| compound | case | method | remark | isotropic ²⁷Al hyperfine coupling a [MHz] | axial ²⁷Al hyperfine coupling b (A∥ = a + 2b) [MHz] |
|---|---|---|---|---|---|
| alpha-Al2O3 | Cr_Al center, charge +2, spin 1/2, about C1 symmetry, nucleus: Al with 6 O at 1.84 to 1.95 Å, 3.3 Å from the atom with the most spin | PBEsol on HSE06 geometries | the isotropic part lacks core polarization | 10.2 | 1.42 |
| AlN | B_Al-Li_Al associate, charge 0, spin 1, about C1 symmetry, nucleus: Al with 4 N at 1.87 to 1.91 Å, 4.73 Å from the atom with the most spin | DD-PBE0 on HSE06 geometries | the isotropic part lacks core polarization | -12.8 | 0.53 |